Calculated properties

Within DFT-PBEsol, trigonal CN2Ti3 (P-3m1) (remark: without LO-TO splitting) is found to have a top zone-centre optical mode of 663 cm^-1.

Within SevenNet-0 (machine-learned potential), trigonal AlGaNP (P3m1) (remark: without LO-TO splitting) is found to have a top zone-centre optical mode of 602 cm^-1.

tetragonal manganese iron germanide (MnFeGe4) (I422) was studied in DFT-PBEsol (remark: without LO-TO splitting), where its top zone-centre optical mode equals 334 cm^-1.

In2AlP2As (P3m1) was studied in PET-OMAD-S+D3(BJ) (machine-learned potential) (remark: without LO-TO splitting), where its top zone-centre optical mode equals 385 cm^-1.